First-principles data

formula; space group; system; functional; remark; result
BaScAu2; P4/mmm; -; r²SCAN; -; "ρph(300 K) in the ab plane 41.34 μΩ-cm; phonon-induced electrical resistivity in the c direction at 300 K 47.75 μΩ-cm; EPC constant λ 0.667; electronic mean free path ℓ at 300 K 3.188 nm"
tetragonal ordered Hf0.5Ti0.5Au; P4mm; under an applied pressure of 5 GPa; r²SCAN; -; frequency of the lowest Γ-point optical mode (negative values denote imaginary frequencies) 103.5 cm-1
orthorhombic Ni2LaPC; Cmcm; with the lattice vectors of LaNi2PN; r²SCAN; -; electronic density of states near the Fermi level (within about 0.2 eV) 0.674 states/eV per atom
tetragonal Li3SbSe4; I-42m; -; LDA; -; enthalpy of formation -0.7 eV per atom
hexagonal ZnAuHf4N2; P-6m2; -; PET-MAD-S 1.6 (machine-learned potential); -; "elastic tensor component C44 75.35 GPa; Voigt-Reuss-Hill Poisson ratio ν_VRH 0.268; polycrystalline longitudinal sound velocity 4.381 km/s; transverse sound velocity vt of the polycrystalline aggregate 2.466 km/s; Debye temperature from elastic constants 326.9 K"
monoclinic Co2SbAsS2; P21; -; PBEsol; -; enthalpy of formation -0.5 eV per atom
orthorhombic Bi2Ba2O7; Imma; -; vdW-DF-cx; doubtful: it includes the strain energy of another functional's geometry; enthalpy of formation -1.8 eV per atom
trigonal PbGe2; P-3m1; -; HSE06; doubtful: it includes the strain energy of another functional's geometry; enthalpy of formation 0.2 eV per atom
monoclinic ordered Hf0.5Zr0.5Br4; P2; -; LDA; doubtful: it includes the strain energy of another functional's geometry; enthalpy of formation -1.7 eV per atom
Ba3TaN3; Cmcm; -; LDA; -; reciprocal of the direction-averaged inverse hole effective mass 0.700 m_e
orthorhombic ordered Cd0.25Hg0.75Te; Amm2; shear strain of +5.4% between the [001] and [100] directions; SG4; -; "ΔE vs. the undeformed cell 6.004 meV atom⁻¹; shear stress 1.056 GPa"
PtSSe; C2/m; +1.2% biaxial strain in the (100) plane; DD-RSH-CAM; -; calculated smallest direct gap 1.482 eV